First-principles data

r2SCAN ΔSCF on r2SCAN+rVV10 geometries run on hydroxylated wurtzite ZnO(0001) (5.6 bridging OH/nm²), surface O atom (bonded to 2 Zn, and to In of the adsorbate; 0.2 Å above the adsorbate-free surface's top heavy atom) beside the adsorbed product of the step O-InMe2* + H2O → O-InMe(OH)* + CH4 (earlier: InMe3 binds at O-H and loses Me as CH4), adsorbed at a surface density of 0.92 × 10¹⁴ per cm² (remark: its lab check passed, but had no case like this; the slab has an unscreened polarization field; the product may have lower forms) finished: O 1s XPS shift due to final-state effects, measured from the substrate's own peak = -0.02 eV